Simulation summary

compound  space group  system  functional  result  observed
LaRu3Si2  P6/mmm  started as P63/m  PBEsol  formation energy -0.63 eV atom⁻¹  -
cubic perovskite BaNbO3  Pm-3m  -  PBEsol  a-axis length 4.082 Å; D_calc 6.793 g/cm³; mean nearest-neighbour (NN) spacing 2.210 Å; distance from oxygen to the closest atom in its first coordination shell 2.041 Å; maximum first-shell O–neighbour separation r_max 2.041 Å  a = 4.093 Å (perovskite, second of two samples, powder diffraction)
VCuBr2F  P2/m  -  PBEsol  N(E) within ~0.2 eV of E_F 0.518 states/eV per atom; spin polarisation near the Fermi level 99.82 %; largest local spin magnetic moment μ_spin 2.458 μ_B  -
Na4Mg2SeS3  P1  -  PBEsol  ΔE vs. Fmm2 order 0.156 meV atom⁻¹  -